Calculations on orthorhombic RbSeO3F (Pnma, #62) with r²SCAN shifted to the HSE06 gap yield an onset of direct absorption at 1 per μm of 6.30 eV, a computed onset above band gap of 0.62 eV, an onset of direct absorption at 10 per μm of 7.03 eV, a direct absorption at 589 nm of 0.00 per μm and an efficiency of an ideal solar cell 0.5 μm thick by direct absorption of 0.0 %.
With HSE06, we obtain for monoclinic CePI (C2/m, #12) a computed least direct gap of 1.24 eV.
With r²SCAN+rVV10, we obtain for monoclinic Ga2SbOCl7 (P21/m, #11) a shear modulus of 6.4 GPa, a Young's modulus of 16.0 GPa, a Poisson ratio of 0.25, a density of 3.00 g/cm³, a hydrostatic bulk modulus of 10.2 GPa and a universal anisotropy index of 0.75.
Calculations on tetragonal Sr2Au3Zn4Al (P-4m2, #115) with r²SCAN yield a states at the Fermi level of 0.48 per eV per atom.
With r²SCAN, we obtain for tetragonal Sc2Pt9Bi (P4/mmm, #123) a states at the Fermi level per eV per atom of its element (Sc 3d) of 0.17, a states at the Fermi level per eV per atom of its element (Pt 5d) of 0.56, a states at the Fermi level per eV per atom of its element (Bi 6s) of 0.008 and a states at the Fermi level per eV per atom of its element (Bi 6p) of 0.18.
Calculations on orthorhombic AuAsTe (Pca21, #29) with r²SCAN+rVV10 yield an energy of formation of -0.02 eV/atom.
Calculations on monoclinic K2Zn2O3 (P21/c, #14) with r²SCAN yield an electron mass (along b) of 0.28 m_e, an electron mass (at 11° from [10−1]) of 0.29 m_e and an electron mass (at 6° from [101]) of 0.33 m_e.
With r²SCAN, we obtain for MnAl (Pnma) a colour CIELAB (L*) of 75, a colour CIELAB (a*) of 3, a colour CIELAB (b*) of 0.00 and a colour CIELAB (C*) of 3.
Calculations on AgInGeSe4 (I-4) with HSE06 yield a computed least direct gap of 2.01 eV and a computed band gap with spin-orbit coupling of 1.92 eV. Experimentally, AgInGeSe4 (tetragonal) has a band gap of 1.58 eV.
With r²SCAN, we obtain for the 99Ru Mössbauer spectrum of Sc2TiRu5Si2 (P4/mbm) a mean isomer shift against Ru metal of -0.24 mm/s.
Calculations on Ca2CoFeO6 (P-1) with r²SCAN+U yield a computed band gap of 0.00 eV.
Calculations on CsErVBr6 (P312) with r²SCAN+U+rVV10 yield a net moment without 4f moments of 3 μB per formula unit and a magnetisation without 4f moments of 0.10 T.
With r²SCAN+rVV10, we obtain for orthorhombic C18H10FeN6Ni (Pnnm, #58) a computed band gap of 1.94 eV.
With r²SCAN, we obtain for monoclinic FrBe2F5 (C2, #5) a hole mass (along b) of 5.0 m_e, a hole mass (at 8° from [10−1]) of 7.5 m_e and a hole mass (at 6° from [101]) of 16 m_e.
Calculations on orthorhombic TbPtSn (Pnma, #62) with r²SCAN yield a colour CIELAB (L*) of 72, a colour CIELAB (a*) of 3, a colour CIELAB (b*) of 4 and a colour CIELAB (C*) of 5.
With r²SCAN+rVV10, we obtain for trigonal Rb6OTe2 (P-3m1, #164) an electrons per atom (filled shells, Rb 4p) of 6.0, a band centre from the valence band top (filled shells, Rb 4p) of -11.19 eV, an electrons per atom (filled shells, O 2p) of 5.4, a band centre from the valence band top (filled shells, O 2p) of -0.11 eV, an electrons per atom (filled shells, Te 5s) of 1.8 and a band centre from the valence band top (filled shells, Te 5s) of -9.11 eV.
Calculations on gamma-Li3BN2 with r²SCAN yield an electron density of states mass of 1.5 m_e, an effective density of conduction states at 300 K of 4.6e+19 per cm³, a distance to the next conduction band of 0.00 eV, a hole mass of 2.4 m_e, a hole density of states mass of 12 m_e and an effective density of valence states at 300 K of 9.9e+20 per cm³.
Calculations on orthorhombic FrCuPuSe3 (Cmcm, #63) with r²SCAN+rVV10 yield an electron mass (along a) of 4.1 m_e and an electron mass (along c) of 16 m_e.
Calculations on tetragonal Y5Ge2Sb (I4/mcm, #140) with r²SCAN yield a states at the Fermi level per eV per atom of its element (Y 4d) of 0.87, a states at the Fermi level per eV per atom of its element (Ge 4s) of 0.010, a states at the Fermi level per eV per atom of its element (Ge 4p) of 0.19, a states at the Fermi level per eV per atom of its element (Sb 5s) of 0.007 and a states at the Fermi level per eV per atom of its element (Sb 5p) of 0.061.
Calculations on triclinic FrZnVP6O18 (P1, #1) with r²SCAN+U yield an electrons per atom (filled shells, O 2p) of 4.8 and a band centre from the valence band top (filled shells, O 2p) of -4.30 eV.
With r²SCAN, we obtain for monoclinic Ca8PtZn2 (C2/m, #12) an absorption of a small sphere in water (400 to 700 nm) of 43 μm²/μm³ and an absorption of a small sphere in water (700 to 1350 nm) of 7.3 μm²/μm³.
With r²SCAN+rVV10, we obtain for monoclinic Cs4OCl2 (C2/m, #12) an electrons per atom (filled shells, Cs 5p) of 5.9, a band centre from the valence band top (filled shells, Cs 5p) of -8.90 eV, an electrons per atom (filled shells, O 2p) of 5.5, a band centre from the valence band top (filled shells, O 2p) of -0.27 eV, an electrons per atom (filled shells, Cl 3p) of 5.8 and a band centre from the valence band top (filled shells, Cl 3p) of -3.53 eV.
With r²SCAN, we obtain for monoclinic Sr8Ga2Sn (C2/m, #12) an elastic constant (C46) of -0.2 GPa.
Calculations on cubic Gd4MgRh (F-43m, #216) with r²SCAN yield a states at the Fermi level of 0.65 per eV per atom.
With r²SCAN+rVV10, we obtain for C4H5N3S (P-1) a mean Bader basin volume (C) of 7.5 Å³, a mean Bader basin volume (H) of 5.4 Å³, a mean Bader basin volume (N) of 17.1 Å³ and a mean Bader basin volume (S) of 26.1 Å³.
With r²SCAN, we obtain for hexagonal Ba5(PO4)3Cl (P63/m, #176) an elastic constant (C11) of 101 GPa, an elastic constant (C12) of 40.7 GPa, an elastic constant (C13) of 49.1 GPa, an elastic constant (C33) of 127 GPa and an elastic constant (C44) of 33.9 GPa.
With r²SCAN+rVV10, we obtain for C17H19ClN2O (P-1) a field gradient Vzz (O) of 13.0 ×10²¹ V/m², a field gradient's asymmetry (O) of 0.25, a quadrupole coupling size (O) of 8.05 MHz, a highest NQR line (O) of 2.38 MHz, a field gradient Vzz (Cl) of 34.9 ×10²¹ V/m² and a field gradient's asymmetry (Cl) of 0.13.
With r²SCAN+rVV10, we obtain for monoclinic Tl3La2AcS6 (C2/m, #12) a hole mass (normal to the ab plane) of 0.30 m_e, a hole mass (along a) of 0.59 m_e and a hole mass (along b) of 0.59 m_e.
With r²SCAN+rVV10, we obtain for InSnSb2 (R-3m) a states at Fermi level with spin-orbit coupling of 0.56 per eV per atom.
With r²SCAN, we obtain for tetragonal Ba2CaGa2O6 (I4/mmm, #139) an energy above hull of 65 meV/atom, a cohesive energy of 5.24 eV/atom and a density of 5.90 g/cm³.
With r²SCAN+rVV10, we obtain for CsGa3S5 (P21/c) an elastic constant (C11) of 33.4 GPa, an elastic constant (C12) of 11.3 GPa, an elastic constant (C13) of 12.5 GPa, an elastic constant (C22) of 55.4 GPa, an elastic constant (C23) of 16.5 GPa and an elastic constant (C33) of 51.6 GPa.
Calculations on orthorhombic BaNiGa2 (Cmcm, #63) with r²SCAN yield a shear modulus of 28.5 GPa, a Young's modulus of 73.7 GPa, a Poisson ratio of 0.29, a density of 6.35 g/cm³, a hydrostatic bulk modulus of 57.5 GPa and a universal anisotropy index of 0.72.